Simulation summary

MnFeCo3Ni3 in P-4m2
functional: r²SCAN
mean atomic volume: 11.2 Å³ per atom

Pb2ZrTiO6 in P4mm
functional: HSE
calculated bandgap: 3.51 eV

Na6ZnCd2 in C2/m
functional: PET-MAD-S 1.6 (machine-learned potential)
bulk modulus K: 15 GPa

CeYLu2O6 in R32
functional: MACE-MPA-0 (machine-learned potential)
enthalpy of formation: -3.60 eV per atom

In2PAs in Pmn21
functional: MACE-MPA-0+D3(BJ) (machine-learned potential)
mean atomic volume: 27.2 Å³ per atom

NbSiC2 in P3m1, +1.2% uniaxial strain along [0001]
functional: r²SCAN
average DOS within approximately ±0.4 eV of the Fermi level: 0.203 states/eV per atom
E(ε) − E(0): 2.055 meV atom⁻¹
uniaxial tensile stress (negative in compression): 4.715 GPa

Fe3CoPt3Ni5 in Pmmm
functional: GGA-PBEsol
net magnetic moment μ: 1.25 μB/atom

NaLiTa2O4 in P-3m1, +1.6% biaxial strain in the (0001) plane
functional: GGA-PBE
mean atomic volume: 10.7 Å³ per atom

SrCdSnH2 in P3m1
functional: GGA-PBEsol
bulk modulus K: 41 GPa

Fe2V2O7 in Fdd2
functional: PBE+U
unit cell dimension a: 8.865 Å
unit-cell edge length b: 20.39 Å
c-axis lattice parameter: 6.827 Å

LiPdAl2 in Fm-3m
functional: GGA-PBE
enthalpy of formation: -0.61 eV per atom

Nb3Co3Ge2Si in P-62m, -3% biaxial strain in the (10-10) plane, other dimensions held
functional: GGA-PBEsol
net magnetic moment μ: 0.10 μB/atom